{"formula": "(101) surface of α-cristobalite SiO₂ with a single-silanol density of 4.9 nm⁻²", "case": "C atom (in CH3Cl3Mo; bonded to 3 H and Mo) of the adsorbed product of the step O-MoCl4* + AlMe3 → O-MoMeCl3* + AlMe2Cl (earlier: MoCl5 binds at O-H and loses Cl as HCl), at a coverage of 0.61/nm²", "xc": "PBEsol ΔSCF on r2SCAN+rVV10 geometries", "remark": "not checked against measurements; the product may have lower forms", "C 1s core-electron binding energy shift (ΔCEBE) relative to C attached to 3 H and Al in an isolated Al(CH3)3 molecule [eV]": 0.48}